HfTi2VO8 (space group #3), (010) in-plane biaxial strain of +1.6%, no out-of-plane cell relaxation; WC; magnetization M 0.08 μ_B/atom
zinc-blende GaP (space group F-43m); PBEsol; theoretical energy gap 1.46 eV [experimental value: band gap = 2.26 eV (approximate)]
Al3As2Sb (space group P3m1), +1.5% shear strain between [11-20] and [1-100]; PBEsol; direction-averaged hole mass mh (harmonic mean) 0.230 m0; strain energy per atom 0.670 meV per atom; shear stress 0.572 GPa
NbWMo (space group P3m1), -2% biaxial strain in the (0001) plane; SCAN; average volume per atom 16.1 Å³/atom